formula  space group  system  method  remark  κ<sub>L</sub> reduction at 300 K [%]  extra thermal resistivity at T = 300 K [m K/kW]
3C-SiC  F-43m  interstitial Ni, neutral, 1e20 defects/cm³  PBEsol (partly with r2SCAN force constants) + T-matrix and Boltzmann transport  the same calculation in r2SCAN missed its lab check; may not be converged in the phonon mesh  55  2.6